First-principles data

compound & system & method & remark & result \\
\hline
AlCl adsorbed on the Al/Rh-terminated RhAl(110) surface & - & RPBE//rev-vdW-DF2 & the same calculation in rev-vdW-DF2 missed its lab check & adsorption energy E$_{ads}$ (negative = bound) -2.67 eV; formation energy relative to Al(s), HCl(g) and H$_2$(g) -2.33 eV \\
SiH$_3$ adsorbed on the clean NiAl(110) surface & coverage 1.08 per nm², intact & rev-vdW-DF2 & the same calculation in r2SCAN+rVV10 missed its lab check & adsorption energy (negative if bound) -2.56 eV \\
thiophene adsorbed on a free monolayer of MoS2 & coverage 0.72 per nm², intact & ωB97M-V//r2SCAN+rVV10 & not checked against measurements & adsorption energy (negative if bound) -0.56 eV \\
NH precursor or reactant on an unpassivated monoclinic ZrO$_2$($\bar{1}$11) surface & coverage 0.75 per nm², intact & RPBE-D3//r2SCAN+rVV10 & not checked against measurements & adsorption energy (negative if bound) -2.23 eV \\
NH3 adsorbed on amorphous SiO2 with 4.1 F per nm² & coverage 0.69 per nm², intact & ωB97M-V//r2SCAN+rVV10 & not checked against measurements; one small patch, and a learned potential made the glass; the surface is metastable, as it has a lower form & adsorption energy (negative if bound) -0.57 eV \\
AlH$_2$(N,N'-dimethylacetamidinate) adsorbed on Ru(0001) & Me-amd: N,N'-dimethylacetamidinate & rev-vdW-DF2 & this method missed its lab check; some starts fell apart, so it may be short-lived & adsorption energy E$_{ads}$ (negative = bound) -3.61 eV; ΔE$_{form}$ (ref. Al(s), CH$_4$(g), NH$_3$(g), H$_2$(g)) 0.50 eV \\
MoCl5 adsorbed on bare monoclinic HfO2(-111) & coverage 0.76 per nm², intact & ωB97M-V//r2SCAN+rVV10 & not checked against measurements; at best metastable, as a reacted form is lower in r2SCAN+rVV10 & adsorption energy (negative if bound) -3.83 eV \\
TiCpCl3 adsorbed on Si-terminated C49-TiSi2(021) (axes a < c < b) & - & RPBE//rev-vdW-DF2 & the same calculation in rev-vdW-DF2 missed its lab check & adsorption energy E$_{ads}$ (negative = bound) 0.87 eV; ΔE$_{form}$ (ref. Ti(s), CH$_4$(g), HCl(g), H$_2$(g)) 2.96 eV \\